{"formula": "Cd1 Pb3 Se2 Te2", "sg": "R-3m, #166", "case": "under biaxial strain of +1.5% in the (11-20) plane, other dimensions fixed", "xc": "B3PW91", "calculated E_gap [eV]": 1.44}
{"formula": "rubidium cadmium chloride", "sg": "Pm-3m, #221", "case": "constrained to the RbMnCl3 lattice", "xc": "HSE", "calculated E_gap [eV]": 3.40}
{"formula": "Cu1 Ga2 Te4", "sg": "Aem2, #39", "xc": "r²SCAN+rVV10", "calculated E_gap [eV]": 0.00}
{"formula": "Se2 Sn1 Zn1", "sg": "I-42d, #122", "xc": "PBE0", "calculated E_gap [eV]": 1.64}
{"formula": "As2 B3 In1 N2", "sg": "Pmm2, #25", "xc": "HSEsol", "calculated E_gap [eV]": 0.42}
{"formula": "Pb2 Po2 S3 Sb2", "sg": "P-3m1, #164", "xc": "HSE", "calculated E_gap [eV]": 0.41}
{"formula": "Fe3 Pt1", "sg": "P2/m, #10", "case": "constrained to the Fe3Ni lattice", "xc": "BEEF-vdW", "calculated E_gap [eV]": 0.00}
{"formula": "Li2PbGeS3Se", "sg": "Cmc21", "case": "Cm order with 39% unlike pairs", "xc": "HSE", "calculated E_gap [eV]": 2.90}
{"formula": "theta-alumina", "case": "uniaxially strained by +3.6% along [100]", "xc": "GGA-PBEsol", "calculated E_gap [eV]": 4.43, "measured": "unstrained Al2O3 (θ, C2/m): band gap = 7.4 eV"}
{"formula": "Pb3Mg2Se5", "sg": "R-3m", "case": "on the lattice of Pb3Cd2Se5", "xc": "LDA", "calculated E_gap [eV]": 0.54}
{"formula": "CaTiP2O8", "sg": "C2/m", "xc": "mTASK", "calculated E_gap [eV]": 3.53}
{"formula": "Fe2 Ga2 Ir2 Nb1 Zr1", "sg": "P-4m2, #115", "xc": "GGA-PBEsol", "calculated E_gap [eV]": 0.00}
{"formula": "Ir12 Ni1 Pt1", "sg": "P-1, #2", "case": "constrained to the NiPtCu12 lattice", "xc": "HSE", "calculated E_gap [eV]": 0.00}
{"formula": "B2 Pd2 Pt1", "sg": "C2, #5", "xc": "HSE", "calculated E_gap [eV]": 0.00}
{"formula": "AgSbS2", "sg": "Pnma", "case": "+1% biaxial strain in the (010) plane", "xc": "r²SCAN", "calculated E_gap [eV]": 1.46, "measured": "unstrained AgSbS2 (phase not stated): band gap = 1.72 eV"}
{"formula": "ordered Cs0.75Na0.25Te", "sg": "Immm, #71", "xc": "HSE", "calculated E_gap [eV]": 0.99}
{"formula": "chromium diarsenide", "sg": "Pnn2, #34", "case": "under 5 GPa", "xc": "PBEsol+DMFT", "calculated E_gap [eV]": 0.00}
{"formula": "L10 iron platinum", "case": "strained +1.5% in shear between [110] and [001]", "xc": "revTPSS", "calculated E_gap [eV]": 0.00}
{"formula": "MAX-phase Ti2GaN", "case": "uniaxially strained by +1.5% along [0001]", "xc": "HSE", "calculated E_gap [eV]": 0.00}
{"formula": "S1 Sn3", "sg": "Pmm2, #25", "case": "under biaxial strain of +3% in the (001) plane, other dimensions fixed", "xc": "HSE", "calculated E_gap [eV]": 0.00}
{"formula": "Au3Al", "sg": "I4/mmm", "xc": "r²SCAN", "calculated E_gap [eV]": 0.00}
{"formula": "Al2 As1 Ga4 Sb5", "sg": "C2, #5", "case": "under biaxial strain of +1% in the (001) plane, other dimensions fixed", "xc": "M06-2X", "calculated E_gap [eV]": 3.26}
{"formula": "MoCrGaC", "sg": "P-3m1", "xc": "HISS", "calculated E_gap [eV]": 0.00}
{"formula": "C4 Cr4 Sc1", "sg": "I4/m, #87", "case": "uniaxially strained by +0.5% along [110]", "xc": "GGA-PBEsol", "calculated E_gap [eV]": 0.00}
{"formula": "Hf2 S6 Ti1", "sg": "P-31m, #162", "xc": "PBEsol+SOC", "calculated E_gap [eV]": 0.48}
{"formula": "F6 Li2 Te1", "sg": "P-31c, #163", "xc": "r²SCAN", "calculated E_gap [eV]": 3.94}
{"formula": "Co4Ta2Si3Ge", "sg": "Amm2", "xc": "r²SCAN+rVV10", "calculated E_gap [eV]": 0.00}
{"formula": "Ac2 O4 Zn1", "sg": "I4/mmm, #139", "case": "+0.5% (001) biaxial strain", "xc": "r²SCANh", "calculated E_gap [eV]": 2.23}
{"formula": "O1 Se3 Te1", "sg": "P1, #1", "case": "uniaxially strained by +4.5% along [010]", "xc": "GGA-PBEsol", "calculated E_gap [eV]": 1.08}
{"formula": "triiron boride", "sg": "I-42m, #121", "case": "+3% (001) biaxial strain", "xc": "HISS", "calculated E_gap [eV]": 0.00}
{"formula": "C4H5N3O2", "sg": "P1", "case": "at 4 GPa", "xc": "LDA", "calculated E_gap [eV]": 1.87}
{"formula": "S4 Se2 Sn2 W1", "sg": "P1, #1", "case": "P1 ordered phase", "xc": "HSE", "calculated E_gap [eV]": 0.44}